Ag₂InGe [Cmmm, No. 65]
functional: r²SCAN
density: 8.37 g/cm³
energy above competing phases: 166 meV/atom
cohesive energy: 2.88 eV/atom
states at Fermi level: 0.29 per eV per atom

Ir2MnSn [I-4m2]
functional: r²SCAN
density: 14.95 g/cm³
energy above competing phases: 225 meV/atom
cohesive energy: 5.32 eV/atom
states at Fermi level: 0.79 per eV per atom

AgCuPtS₂ [P2₁/c, No. 14]
functional: r2SCAN+rVV10
density: 8.30 g/cm³
energy above competing phases: 19 meV/atom
cohesive energy: 4.22 eV/atom

Fe₁₁O₁₆ [Pm, No. 6]
functional: HSE06
density: 4.87 g/cm³
energy above competing phases: 67 meV/atom

Nb₅Ge₂ [P2₁/m, No. 11], NSP calculation
functional: r²SCAN
density: 8.34 g/cm³
cohesive energy: 6.14 eV/atom
states at Fermi level: 0.385 per eV per atom

ordered ZnSn₀.₅Si₀.₅N₂ [Pna2₁, No. 33]
functional: r2SCAN+rVV10
density: 5.92 g/cm³
energy above competing phases: 11 meV/atom
cohesive energy: 4.43 eV/atom

HfTi2O6 [C2/c]
functional: r²SCAN
density: 6.10 g/cm³
energy above competing phases: 23 meV/atom
cohesive energy: 7.10 eV/atom

Mn₇SiO₁₆ [Cmmm, No. 65]
functional: r2SCAN+U
density: 5.11 g/cm³
energy above competing phases: 29 meV/atom